PBEsol run on cubic Ti3Si [No. 223], in the V3Si lattice finished: mean distance to the nearest neighbour = 2.401 Å, mean distance from the Ti site to its 14 nearest neighbours = 2.710 Å
HSE06 run on α-quartz SiO2 [P3221], +1.5% shear strain between [0001] and [11-20] finished: mean distance to the nearest neighbour = 1.609 Å, shortest distance from Si to its first shell of neighbours = 1.607 Å, longest distance from Si to its first shell of neighbours = 1.614 Å
PBEsol run on rhombohedral IrLa2CaO6 [No. 148], in the CaLa2CoO6 lattice finished: mean distance to the nearest neighbour = 2.054 Å, mean distance from the Ir site to its 6 nearest neighbours = 1.964 Å
HSE06 run on monoclinic Sr4Ba2N3H3 [No. 12], (010)-plane biaxial strain: +1.5%, cell clamped out of plane finished: mean distance to the nearest neighbour = 2.645 Å, shortest distance from N to its first shell of neighbours = 2.555 Å, longest distance from N to its first shell of neighbours = 2.705 Å
HSE06 run on tetragonal TaAg2LiSe4 [No. 82], -4.5% strain along [100], no Poisson relaxation finished: mean distance to the nearest neighbour = 2.468 Å, shortest distance from Li to its first shell of neighbours = 2.497 Å, longest distance from Li to its first shell of neighbours = 2.498 Å
PBEsol run on tetragonal Pd5Pt2Fe3 [No. 123], in the Fe3Pt2Ni5 lattice finished: mean distance to the nearest neighbour = 2.484 Å, mean distance from the Pd site to its 12 nearest neighbours = 2.552 Å
rev-vdW-DF2 run on HfZrVS6 [P3m1], +2.25% shear strain between [11-20] and [1-100] finished: mean distance to the nearest neighbour = 2.486 Å, longest distance from S to its first shell of neighbours = 2.549 Å
r2SCAN run on rhombohedral SnPb4S2Se3 [No. 166], (0001)-plane biaxial strain: +2%, cell clamped out of plane finished: mean distance to the nearest neighbour = 3.052 Å, shortest distance from Pb to its first shell of neighbours = 3.038 Å, longest distance from Pb to its first shell of neighbours = 3.121 Å
r2SCAN run on hexagonal Sb3Te4 [No. 176], in the Sb3Se4 lattice finished: mean distance to the nearest neighbour = 2.963 Å, mean distance from the Te site to its first shell of neighbours = 3.024 Å
r2SCAN run on orthorhombic Pt3Zr2 [No. 71], in the Nb2Pt3 lattice finished: mean distance to the nearest neighbour = 2.774 Å, mean distance from the Zr site to its 12 nearest neighbours = 2.841 Å
r2SCAN run on Ta3O8 [Pmma], +1.5% uniaxial strain along [010], other dimensions held finished: mean distance to the nearest neighbour = 1.958 Å, shortest distance from O to its first shell of neighbours = 1.893 Å, longest distance from O to its first shell of neighbours = 2.121 Å
r2SCAN run on tetragonal AlY4Sb5 [No. 87], in the Y4ScSb5 lattice finished: mean distance to the nearest neighbour = 2.996 Å, mean distance from the Al site to its 6 nearest neighbours = 2.976 Å